First-principles data

Within optB88-vdW//rev-vdW-DF2, the CH3C(CH2)CHC(CH3)CH2O* + O* → CH3C(CH)CHC(CH3)CH2O* + OH* step on the (10-11) surface of Ru (remark: not checked against measurements) is found to have an energy change of the surface reaction, each species adsorbed on its own of 0.07 eV. A surface O atom (bonded to Si, and to Sn of the adsorbate; 0.3 Å below the adsorbate-free surface's top heavy atom) beside the adsorbed product of the step Sn-O-H* + Hf(NMe2)4 → Sn-O-Hf(NMe2)3* + HNMe2 (earlier: SnCl4 binds at O-H and loses Cl as HCl, then H2O replaces the grafted group's Cl with OH, releasing HCl (three times)) on α-cristobalite SiO2(101) slab with single (Q3) silanols at a coverage of 4.9 nm⁻² (coverage 0.61 per nm²) was studied in PBEsol ΔSCF on r2SCAN+rVV10 geometries (remark: its lab check passed, but had no case like this; the product may have lower forms), where its O 1s core ionization energy (relative to the vacuum level of the surface with no adsorbate, calibrated using one experimental peak) equals 536.79 eV and its O 1s core-level shift with respect to the substrate line equals -1.15 eV. Within r2SCAN meta-GGA, a Zn atom (bonded to 4 O; 3.77 Å from the defect) at an O vacancy holding two H (charge +2; as one H on metal and a hydroxyl; the missing O was bonded to 2 In and 1 Ga; nearest metals Ga at 1.7 Å, In at 2.0 Å, In at 2.4 Å, Ga at 3.3 Å and Zn at 3.8 Å) in low-density a-InGaZnO4 model with ρ = 4.75 g·cm⁻³ (remark: such values missed their lab check; a learned potential made the glass) is found to have a ⁶⁷Zn C_Q of -26.5 MHz and an EFG asymmetry parameter η of 0.80. Within HSE06-D3(BJ)//r2SCAN+rVV10, the reaction Si2Cl6(g) → Si2Cl5* + Cl* (dissociative adsorption) at the two atoms of one dimer (bare Si and bare Si) on Si(001) 2x1 (rest of the surface covered with H) (2.36 nm² cell) (remark: its k-points omit Γ, so the gap may be too wide) is found to have a calculated energy gap of the unreacted thin slab including surface states of 1.55 eV, an E_HOMO (slab, vs. vacuum, before reaction) of -5.34 eV, a vacuum-referenced LUMO level of the slab prior to the reaction of -3.79 eV, a calculated band gap Eg of the thin slab with surface states at the transition-state geometry of 1.57 eV and a calculated thin-slab band gap including surface states with the products adsorbed of 2.39 eV. Within HSE06 hybrid DFT, H at an interstitial site next to H at an interstitial site (H_i–H_i) in 3C-silicon carbide (space group F-43m, #216) (in its lowest form at each charge) (remark: the pair may not be bound; not checked against measurements) is found to have a transition level ε(0/+2) measured from the VBM of 0.86 eV, a pressure dependence of the (+2/0) level above EV, d(ET − EV)/dP of 12 meV/GPa and a pressure coefficient of the (+2/0) transition level relative to the conduction band, as depth below the CBM of -14 meV/GPa. a free-standing (101) slab of polar orthorhombic (Pca21) HfO2 with 8 cation layers (polar axis c, with 3 H2O taken up on each face per 36 Å² cell) was studied in PBEsol on r2SCAN+rVV10 geometries (remark: not checked against measurements; includes the effect of the field from its faces' net charge; it may have no barrier to the lower form; only metastable), where its slab energy in excess of the bulk crystal and free H2O at 0 K, divided by the total area of both surfaces equals 0.076 J/m2 and its energy measured from the monoclinic (P21/c) bulk and a reservoir of free H2O at 0 K equals 81.5 meV per cation. a single Hf-for-Cu substitution 3.5 Å under the terminating Al plane of θ-CuAl2(001) was studied in rev-vdW-DF2 (remark: a host atom moved far off its site; metastable, as a structure with a displaced host atom lies lower), where its height h of Hf above the top atoms of the bare surface equals -3.00 angstrom, its Hf off-centering distance equals 0.71 angstrom, its d_min(Hf–Al) equals 2.69 angstrom, its d_min(Hf–Cu) equals 2.87 angstrom, its atoms-in-molecules (AIM) charge of hafnium equals 0.61 e and its largest host-lattice atomic displacement u_max equals 1.38 angstrom. Pt at the Zr position (Pt_Zr) in monoclinic zirconia (charge -2) was studied in r2SCAN meta-GGA, where its Bader charge of one Zr atom 3.1 Å from the defect center equals 2.64 e, its Bader charge of one O atom 3.2 Å from the defect center equals -1.30 e, its Zr Bader charge averaged over 4 atoms located 3.6 Å from the center of the defect equals 2.65 e, its Bader charge of one O atom 3.6 Å from the defect center equals -1.36 e, its Bader charge of one Zr atom 4.1 Å from the defect center equals 2.63 e and its Bader charge of one Zr atom 4.2 Å from the defect center equals 2.67 e. Within r2SCAN+rVV10, an N atom (in CH3N; bonded to C, and to 3 Mo of the surface) of the adsorbed product of the step NMe2* → NMe* + CH3* (earlier: NMe2 is adsorbed alone) on bare Mo(110) (coverage 0.89 per nm²) (remark: the product may have lower forms) is found to have a d(N–C) of 1.47 angstrom, a shortest N–Mo bond length to the surface of 2.08 angstrom, a d_max(N–Mo_surf) of 2.11 angstrom and a height relative to the topmost heavy atom of the surface before adsorption of 1.3 angstrom. Within harmonic transition-state theory on optB88-vdW//rev-vdW-DF2, splitting of an adsorbed SiC species into atomic C and atomic Si, both adsorbed on Ir(211) (remark: the same calculation in rev-vdW-DF2 missed its lab check on barriers) is found to have a log10 of the rate constant of the forward reaction in s⁻¹ at 200 °C of 9.9, a log10 of the rate constant of the forward reaction in s⁻¹ at 300 °C of 10.5, a log10 of the rate constant of the forward reaction in s⁻¹ at 400 °C of 10.9 and a log10 of the reverse rate coefficient in s⁻¹ per surface site at 300 °C, for unit coverages of the reacting species of 2.8. Within DFT (PBEsol), CrB-type yttrium monosilicide (space group Cmcm, #63) (remark: not checked against measurements) is found to have an areal ballistic conductance for transport normal to the (001) plane of 0.718 ×10¹⁵ S/m², an areal ballistic conductance for transport normal to the (100) plane of 0.200 ×10¹⁵ S/m², an areal ballistic conductance for transport normal to the (010) plane of 0.301 ×10¹⁵ S/m², an areal ballistic conductance for transport normal to the (110) plane of 0.220 ×10¹⁵ S/m², an areal ballistic conductance for transport normal to the (101) plane of 0.554 ×10¹⁵ S/m² and an areal ballistic conductance for transport normal to the (011) plane of 0.680 ×10¹⁵ S/m².